First-principles data

Crystal  Symmetry  System  Theory  νd
lithium metaborate (LiBO2)  No. 33  gap: HSE06, wavelength: 589, thickness: 500  an independent-particle absorption spectrum (r2SCAN, shifted to HSE06's gap)  108.7